Simulation summary

With DFT-PBEsol, we obtain for the (11-20) face of ordered Hg0.2Zn0.8Se0.2Te0.8 in R3m (4.3 Å thick film) a specific surface energy of 0.22 J/m2.
With vdW-DF2, we obtain for the (100) surface of HfCu4Zn4 in I4/mmm (16.8 Å film) (remark: doubtful: it includes the strain energy of another functional's geometry) a specific surface energy of 0.77 J/m2.
Calculations on the (10-10) face of La3Pt2In3 in P-62m (13.5 Å thick film) with hybrid DFT (HSE06) (remark: doubtful: it includes the strain energy of another functional's geometry) yield a specific surface energy of 1.13 J/m2.
With hybrid DFT (HSE06), we obtain for the (1 1 0) face of Co4Ga3Ge in P4/mmm (8.0 Å thick film) (remark: doubtful: it includes the strain energy of another functional's geometry) a specific surface energy of 0.98 J/m2.
Calculations on the (1 0 0) face of Hf5TiN5 in C2/m (14.1 Å thick film) with SCAN+rVV10 (remark: doubtful: it includes the strain energy of another functional's geometry) yield a specific surface energy of 3.28 J/m2.
Calculations on the (010) surface of Pt3Cu2In in Cmmm (18.1 Å film) with PET-OMat-S (machine-learned potential) yield a specific surface energy of 1.27 J/m2.
Calculations on the (1 0 0) face of Pt4Cu5 in I4/mmm (3.9 Å thick film) with DFT-PBEsol yield a specific surface energy of 2.19 J/m2.
Calculations on the (0001) face of Ag8Cu in P-31m (20.8 Å thick film) with DFT (LDA) (remark: doubtful: it includes the strain energy of another functional's geometry) yield a specific surface energy of 1.11 J/m2.
With SevenNet-l3i5 (machine-learned potential), we obtain for the (0 0 1) face of NbPt8 in I4/mmm (5.9 Å thick film) a specific surface energy of 1.73 J/m2.
Calculations on the (1 0 0) face of Fe4Pt4Ni in I4/mmm (12.1 Å thick film) with DFT-PBEsol yield a specific surface energy of 2.53 J/m2.
With DFT-PBEsol, we obtain for the (1 0 1) face of Ca5Pd4Ag in P4/mmm (10.3 Å thick film) a specific surface energy of 1.23 J/m2.
Calculations on the (0 0 1) face of FeCoNi in Pnma (3.7 Å thick film) with MEAM (force field) yield a specific surface energy of 2.23 J/m2.
Calculations on the (1 1 0) face of IrNiCu2 in P4mm (3.7 Å thick film) with DFT-PBEsol yield a specific surface energy of 2.47 J/m2.
Calculations on the (1 1 0) face of PdAuIn2 in P4/mmm (4.7 Å thick film) with hybrid DFT (HSE06) (remark: doubtful: it includes the strain energy of another functional's geometry) yield a specific surface energy of 0.56 J/m2.
Calculations on the (0 0 1) face of Mg6Sn5Bi in Immm (7.2 Å thick film) with DFT-PBEsol yield a specific surface energy of 0.59 J/m2.
With mBEEF, we obtain for the (1 0 0) face of BaAg2SnS2Se2 in C2 (4.1 Å thick film) (remark: doubtful: it includes the strain energy of another functional's geometry) a specific surface energy of 0.23 J/m2.